HSE06 predicts that MoV (No. 74) has a lowest ω$_{opt}$(Γ) (< 0 if imaginary) of 202.6 cm-1.
r2SCAN predicts that SnAl$_3$La$_2$ (No. 25) has an atomic volume of 26.3 Å³ per atom.
SevenNet-0 (machine-learned potential) predicts that CdCaBaSb$_2$ (No. 36) has a formation energy per atom of -0.91 eV atom⁻¹.
SevenNet-l3i5 (machine-learned potential) gives Sc$_2$SrO$_4$ (No. 63) an atomic volume of 12.9 Å³ per atom.